DFT results

α-cristobalite SiO2(101) with 4.9 single silanols per nm², etch step (*NH)(*O)2SiF + HF(g) + H2O(g) → (*NH)(*O)SiF2 + *OH + H2O(g) (HF breaking the Si-O back bond, with H2O as the proton's relay; NH in place of one of the site's O neighbours), 1.63 nm² cell
functional: HSE06-D3(BJ)//r²SCAN+rVV10
remark: not checked against measurements
total binding energy of the two coadsorbed reactants relative to the free molecules and surface (negative if bound): -1.18 eV
relative energy of the separated products (separated reactants = 0): 0.26 eV
E(separated products) − E(separated reactants) at the best site found: -0.28 eV
reaction energy ΔEr (free reactants to adsorbed products, desorption excluded): -0.43 eV